Calculated properties

PBEsol on HSE06 geometries predicts that Li on Ga's site in wurtzite GaN in P63mc (charge +1, spin 3/2, about Cs symmetry, nucleus: Ga with 4 N at 1.92 to 1.95 Å, 1.95 Å from the atom with the most spin, mean of 4 alike) (remark: a lower, rearranged state exists; the ground state is unsure; the isotropic part lacks core polarization) has an isotropic ⁶⁹Ga hyperfine coupling a of -25.1 MHz and an axial ⁶⁹Ga hyperfine coupling b (A∥ = a + 2b) of 0.64 MHz. HSE06 predicts that interstitial C in beta-Ga2O3 in C2/m (charge +3, spin 1/2, about Cs symmetry, nucleus: Ga with 6 O at 1.87 to 2.16 Å, 2.56 Å from the atom with the most spin) (remark: this charge is never the stable one; the isotropic part lacks core polarization) has an isotropic ⁶⁹Ga hyperfine coupling a of 122 MHz and an axial ⁶⁹Ga hyperfine coupling b (A∥ = a + 2b) of 2.64 MHz. PBEsol on HSE06 geometries predicts that O-site N (NO) in InGaZnO$_{4}$ in P2/m, #10 (Ga and Zn ordered in rows, charge 0, spin 1/2, on the O site with 2 Ga and 2 Zn at a mean 2.03 Å, about Cs symmetry, nucleus: Ga with 4 O at 1.87 to 2.20 Å and 1 N at 1.92 Å, 1.92 Å from the atom with the most spin, mean of 2 alike) (remark: the isotropic part lacks core polarization) has an isotropic ⁶⁹Ga hyperfine coupling a of -112 MHz and an axial ⁶⁹Ga hyperfine coupling b (A∥ = a + 2b) of 1.33 MHz.